Simulation summary

Cd5Hg2STe6 in Cm, No. 8, -1.2% (001) biaxial strain / Stillinger-Weber (force field) / volume per atom: 32.1 A^3/atom